Calculated properties

## bare bixbyite In2O3(111), surface In atom (bonded to 4 O, and to 2 F of the adsorbate; 1.0 Å below the adsorbate-free surface's top heavy atom) beside reacted MoF6 (split into F5MoO (with O from the slab, on In) and F (on In)), coverage 0.56 per nm²
PBEsol ΔSCF on r2SCAN+rVV10 geometries results
remark: its lab check passed, but had no case like this; other products may be lower
indium 3d5/2 core-electron binding energy shift (ΔCEBE) from the same level in the substrate: 0.42 eV

## non-crystalline In–Ga–Zn oxide with [In]:[Ga]:[Zn] = 1:2:1, O atom (neighbours Ga at 1.85 Å (which has 4 O), In at 2.12 Å (5 O), In at 2.12 Å (4 O); 3.14 Å from the defect) at an O vacancy holding one H (charge +1; as H on metal; the missing O was bonded to 2 In and 1 Ga; nearest metals Ga at 1.9 Å, In at 2.3 Å, In at 2.3 Å, Zn at 3.0 Å and In at 3.7 Å)
LAK on r2SCAN geometries results
remark: such values missed their lab check; a learned potential made the glass
¹⁷O quadrupole coupling constant (C_Q): 5.96 MHz
quadrupolar asymmetry parameter ηQ: 0.18

## the reaction ZrBr4(g) + 4 SiH2Cl2(g) → ZrSi2(s) + 2 SiCl2(g) + 4 HBr(g) + 4 HCl(g)
optB88-vdW//rev-vdW-DF2 results
remark: this method missed its lab check, putting depositions too far uphill
ΔE_rxn (electronic): 9.78 eV
free energy of reaction, ΔGr, at 200 °C and a partial pressure of 1 bar for each gas: 6.43 eV
free energy of reaction, ΔGr, at 300 °C and a partial pressure of 1 bar for each gas: 5.79 eV
free energy of reaction, ΔGr, at 400 °C and a partial pressure of 1 bar for each gas: 5.15 eV

## adsorbate-free Pt(111), B atom (in BCl2; bonded to 2 Cl, and to 2 Pt of the surface) of the adsorbed product of the step BCl3 → BCl2* + Cl*, coverage 0.94 per nm²
PBEsol ΔSCF on r2SCAN+rVV10 geometries results
remark: not checked against measurements; the program warned about the relaxation's electronic state; the product may have lower forms
XPS chemical shift of B 1s vs. B bonded to 3 Cl in BCl3(g) (adsorbate-free surface work function added): -3.68 eV

## sphalerite (zinc sulfide), O at the S position, with the pure elements as reservoirs
r2SCAN with HSE06 band edges results
remark: not checked against measurements
defect formation enthalpy with the Fermi energy at midgap: -0.58 eV
favored charge state for the Fermi level at the gap center: 0.00 e

## the reaction N2H4* → NH2NH* + H* on Ru(10-15) precovered with 8.9 NH per nm², 1.35 nm² cell
harmonic transition-state theory on r2SCAN+rVV10//rev-vdW-DF2 results
remark: the same calculation in rev-vdW-DF2 missed its lab check on clean surfaces' barriers; any barrier to entering the layer is left out
log10 γ (reaction probability per gas-phase collision with the surface, no blocking by the layer, 300 °C): 0.0

## silicon (100) surface (2×1) whose dimers each carry one hydrogen atom and one OH group, with all the groups on the same side of the row, Mo atom (in C12H31MoN4; bonded to 4 N, and to O of the surface) of reacted Mo(NtBu)2(NMe2)2 (turned into C12H31MoN4 (with H from the slab, on O)), coverage 0.42 per nm²
PBEsol ΔSCF on r2SCAN+rVV10 geometries results
remark: its lab check passed, but had no case like this; the surface is metastable, as it has a lower form; its calibration, in a metal, may not carry over; other products may be lower; less sure, as electrons probably drifted into a level that the hole pulls down; less sure for a transition metal in a compound
Mo 3d5/2 binding energy (referenced to the vacuum level of the adsorbate-free surface, calibrated to one measured line): 234.66 eV

## amorphous Ga-Zn oxide (Ga:Zn = 1:5), O atom (bonded to 1 Ga and 2 Zn; 2.99 Å from the defect) at interstitial H (charge -1; as H on metal; nearest metals Zn at 1.7 Å, Zn at 1.8 Å, Zn at 2.9 Å, Zn at 3.0 Å and Ga at 3.1 Å)
DFT (r2SCAN) results
remark: not checked against measurements; a learned potential made the glass; usually not the lowest form at this charge; without the cell's charged background, about 0.2 eV higher per unit of positive charge; with the core hole its sign may differ
O 1s BE shift (initial state only) vs. mean O BE of the defect-free film: -0.44 eV
O 1s BE shift (initial state only, same atom, defective minus pristine): 0.07 eV

## pristine (0001) facet of α-phase Al2O3, surface Al atom (bonded to 3 O, and to C of the adsorbate; 0.3 Å above the adsorbate-free surface's top heavy atom) beside intact adsorbed CF2, coverage 0.73 per nm²
r2SCAN+rVV10 results
remark: at best metastable, as a reacted form is lower
Al-O bond length (min): 1.70 Å
longest Al–O bond length: 1.76 Å
d(Al–C_ads): 2.02 Å

## diamond-cubic Ge (Fd-3m), interstitial Ti, at the measured lattice, charge +2, spin 1, about C3v symmetry, nucleus: Ge with 4 Ge at 2.44 to 2.57 Å and 1 Ti at 2.58 Å, 2.58 Å from the atom with the most spin, mean of 3 alike
r2SCAN on HSE06 geometries results
remark: a mean over unlike nuclei or directions
N↑ − N↓ in the atom's Voronoi cell: 0.009 electrons

## magnesium oxide (MgO), B at the Mg position neighboring Ga at the Mg position, charge 0, atom: Ga with 4 O at 1.87 to 2.42 Å and 1 B at 1.91 Å, part of the defect
HSE06 ΔSCF on r2SCAN geometries results
remark: such values missed their lab check, which had only other elements
ΔEB(Ga 2p) relative to Ga_Mg (q = +1): -0.99 eV

## ditantalum nitride (Ta2N) (P-31m), vacancy-assisted K migration, on Ta's site, paired with a vacancy of Ta, rich limits set by the pure elements or spontaneous vacancies, ignoring other compounds
DFT (r2SCAN) results
remark: this method missed its lab check; diffusion in real samples may be far faster
diffusion activation energy at the equilibrium vacancy concentration under Ta-rich conditions: 6.07 eV
diffusion activation energy at the equilibrium vacancy concentration under N-rich conditions: 4.53 eV

## gallium arsenide (GaAs), As vacancy neighboring the H interstitial, net spin 0 μB at charge +2 and 1 μB at charge +1, in a metastable form at charge +1
hybrid DFT (HSE06) results
remark: one charge is never the lowest (negative U); such values missed their lab check
lattice relaxation energy in charge state +2, starting from the relaxed structure of charge state +1: 0.56 eV
lattice relaxation energy in charge state +1, starting from the relaxed structure of charge state +2: 0.42 eV

## indium gallium zinc oxide (ZnInGaO4) (R3m), O vacancy, ordered model, (3 Ga + 1 Zn)-coordinated O site, neutral, 1e20 defects/cm³
r2SCAN + T-matrix and Boltzmann transport results
remark: this method missed its lab check; the real, disordered material conducts heat much less well; a lower structure may have been missed; this charge state may not be the stable one
c-axis lattice thermal conductivity κL at room temperature: 16.1 W/(m·K)

## bare Ta(110), ordered monolayer of the phosphonic acid C6H7O3P (R-PO(OH)2 → RPO3* + H2, R = phenyl)
r2SCAN+rVV10 on rev-vdW-DF2 geometries results
remark: this kind of calculation missed its lab check
SAM packing density with the lowest energy per adsorbate (3.72 vs 4.35 vs 5.21): 3.72 molecules/nm²

## HfZrO4 (Pc), Ga on Hf's site next to Ti on Hf's site, polar orthorhombic phase, Hf and Zr in alternate (001) planes, charge 0, spin 1/2, about C1 symmetry, nucleus: Hf with 7 O at 2.10 to 2.28 Å, 3.5 Å from the atom with the most spin
r2SCAN on HSE06 geometries results
remark: a lower, rearranged state exists
N↑ − N↓ in the atom's Voronoi cell: -0.004 electrons

## F-43m AlAs containing 6.8×10²⁰ cm⁻³ of Zn_Al defects (3.12% of Al sites), periodic array of neutral dopants, at the undoped r2SCAN lattice, no spin-orbit coupling
TASK on r2SCAN geometries results
remark: not checked against measurements
change in VBM energy due to doping, with the host atom cores as reference: 0.123 eV
band-unfolding weight of the VBM state: 92 %
Zn character of the VBM: 3.5 %
shift of the conduction band minimum on doping, referenced to the host atomic cores: 0.069 eV
unfolded weight at the conduction band edge Ec: 99 %
atom-projected weight of Zn at the conduction band edge EC: 1.2 %

## SiH2I2(ads) → SiH2I(ads) + I(ads) on CoSi2(111) (Si termination, Co precoverage 5.4 nm⁻²), 1.12 nm² cell
harmonic transition-state theory on optB88-vdW//rev-vdW-DF2 results
remark: the same calculation in rev-vdW-DF2 missed its lab check on clean surfaces' barriers; an adsorbed state may be short-lived; it may split as it lands; the saddle has no imaginary mode on a rigid slab; the barrier may be too low, as DFT didn't follow the whole path; an earlier saddle may be higher
log10 of the forward rate constant in s⁻¹ at 200 °C: 11.6
log10 of the forward rate constant in s⁻¹ at 300 °C: 11.8
log10 of the forward rate constant in s⁻¹ at 400 °C: 11.9

## cubic Sc2O3 (Ia-3), F on O's site next to a vacancy of O, charge +1, atom: O with 4 Sc at 2.10 to 2.18 Å and 1 F at 2.71 Å, 2.6 Å from the defect
r2SCAN ΔSCF results
remark: such values missed their lab check
change in oxygen 1s binding energy from its perfect-crystal value: 0.34 eV
initial-state contribution to the O 1s core-level shift relative to the perfect crystal: 0.42 eV
final-state contribution to the O 1s core-level shift relative to the perfect crystal: -0.08 eV

## reaction RuF5* + H* → RuF4* + HF* on Ru/Si-terminated CsCl-type RuSi(110) precovered with 10.3 H per nm², 0.97 nm² cell
rev-vdW-DF2 results
remark: the barrier may be far too high, as the path may not begin at the reactant's lowest pose; the surface itself rearranges; the layer rearranges into a higher form than its reference, and a lower one may exist; a lower path, on which other bonds change too, may exist
Ru–F distance in the transition state, breaking bond: 2.29 Å
transition-state F–H distance for the bond being formed: 1.27 Å
rigid-slab imaginary frequency at the first-order saddle point, given as a positive number: 991 cm⁻¹
q_ads(TS), net Bader charge: -1.82 e
zero-point vibrational energy correction to the forward reaction barrier: -0.05 eV

## surface reaction CH2CH(O)CCH_ads → CHCCH(CH)O_ads + H_ads on single-crystal Ir(100)
r2SCAN+rVV10//rev-vdW-DF2 results
remark: not checked against measurements
ΔE_rxn (species adsorbed separately): -0.25 eV

## amorphous In-Ga-Zn oxide (In:Ga:Zn = 1:3:2), O atom (bonded to 1 In, 1 Ga and 2 Zn at 1.87 to 2.32 Å), defect-free, quenched sample 8
r2SCAN with semicore states results
remark: such values missed their lab check; a learned potential made the glass; the sign means little, as η is near 1
¹⁷O quadrupole coupling constant (C_Q): -2.11 MHz

## Ta + Pb system (two neutral atoms in free space), lowest electronic state found
scalar-relativistic r2SCAN results
energy difference ΔE between the second-lowest and lowest electronic configurations found at a separation of 2 Å: 0.24 eV
energy difference ΔE between the second-lowest and lowest electronic configurations found at a separation of 2.2 Å: 0.21 eV
energy difference ΔE between the second-lowest and lowest electronic configurations found at a separation of 2.4 Å: 0.06 eV

## SiH3SiH2SiH2 adsorbed on Si-terminated IrSi(011) (axes b < a < c) precovered with 5.1 F per nm², 1.57 nm² cell
rev-vdW-DF2 results
d(Si_ads–Ir_surf), shortest: 2.35 Å
d(H_ads–Ir_surf), shortest: 1.63 Å
longest intra-adsorbate Si-H bond length: 1.86 Å
d_Si–Si of the adsorbed species: 2.36 Å

## hexagonal boron nitride, antisite B on the N sublattice neighboring antisite N on the B sublattice, at the measured lattice, charge +1, spin 1/2, about Cs symmetry, nucleus: B with 3 N at 1.37 to 1.45 Å, 1.45 Å from the atom with the most spin
hybrid DFT (HSE06) results
remark: in a test radical the isotropic part was over 25% off the all-electron value
isotropic hyperfine parameter a for ¹¹B: -9.40 MHz
A_dip(¹¹B) (A∥ = A_iso + 2A_dip): -1.61 MHz

## gaseous HfMe4, name: tetramethylhafnium
G0W0@ωB97X-D3(BJ)//ωB97X-D3(BJ) results
remark: not checked against measurements
BE of occupied level 1 (levels counted from the highest, degeneracies grouped): 9.6 eV
BE of occupied level 2 (levels counted from the highest, degeneracies grouped): 10.9 eV
BE of occupied level 3 (levels counted from the highest, degeneracies grouped): 13.4 eV
BE of occupied level 4 (levels counted from the highest, degeneracies grouped): 13.8 eV
BE of occupied level 5 (levels counted from the highest, degeneracies grouped): 21.4 eV

## COOH adsorbed on Mo(110) precovered with 10.7 CO per nm², 1.12 nm² cell
optB88-vdW//rev-vdW-DF2 results
remark: the same calculation in rev-vdW-DF2 missed its lab check on clean surfaces
E_f [H2O(g)/CH4(g)/H2(g) reference]: 1.54 eV
change in adsorption energy relative to the clean surface (positive = weaker binding): 1.03 eV

## abstraction reaction Co(TMEDA)Cl2 + O -> Co(CH3N(CH2)CH2CH2N(CH3)CH3)Cl2 + OH (gas phase), tmeda: tetramethylethylenediamine
PBE0-D3(BJ)//ωB97X-D3(BJ) results
remark: the same calculation in ωB97M-V missed its lab check on transition metals' reaction enthalpies; spin-contaminated
ΔrH(298 K): -75.0 kJ/mol

## SiH2Cl2 on fluorinated r-GeO2(110) with terminal and bridging F densities of 5.6 and 5.6 nm⁻², coverage 0.93 per nm², intact
r2SCAN+rVV10 results
remark: at best metastable, as a reacted form is lower in r2SCAN+rVV10
surface preparation energy (distortion to the adsorption geometry): 0.00 eV
adsorbate distortion energy: 0.00 eV
interaction energy of the deformed adsorbate and surface: -0.36 eV
nonlocal dispersion component of E_ads: -0.25 eV
ΔZPE of adsorption: 0.02 eV
highest-frequency harmonic mode of the adsorbate: 2289 cm⁻¹

## homogeneous gas-phase protolytic reaction between Ta(CH3O)2Cl3 and CH3OH producing Ta(CH3O)3Cl2 and HCl
ωB97X-D3(BJ) results
reaction entropy change ΔS at 298 K and a pressure of 1 bar: -16.2 J/(mol K)
ΔZPE_rxn: -11.0 kJ/mol

## a-GaZnO (Ga:Zn = 5:1), Ga atom (bonded to 4 O; 2.71 Å from the defect) at an O vacancy holding two H (charge 0; as two H on metals; the missing O was bonded to 3 Ga; nearest metals Ga at 1.7 Å, Ga at 1.9 Å, Ga at 2.1 Å, Zn at 2.9 Å and Ga at 3.0 Å)
LAK on r2SCAN geometries results
remark: such values missed their lab check; a learned potential made the glass
⁷¹Ga NMR quadrupolar coupling parameter C_Q: -8.7 MHz

## otherwise clean Si0.5Ge0.5(001)-(2×1) coherently strained to Si (−2.0% strain), reaction BCl* → B* + Cl* (decomposition of an adsorbed fragment; the group's Cl moves to a surface Si atom that is two bonds from its site) bridging the two atoms of one dimer (Si and Si), 2.36 nm² cell
rev-vdW-DF2//r2SCAN+rVV10 results
remark: r2SCAN+rVV10 missed its lab check on barriers; may be too high, as neighbouring dimers tilt alike at a saddle; one random arrangement of the alloy
forward reaction barrier, Ea,fwd: 0.94 eV
reverse reaction barrier: 0.55 eV